{"formula": "Al3BS6", "sg": "P6_3", "case": "anion: S", "xc": "DFT (r2SCAN)", "energy of hydrolysis to H2S [eV per H₂O]": -1.32}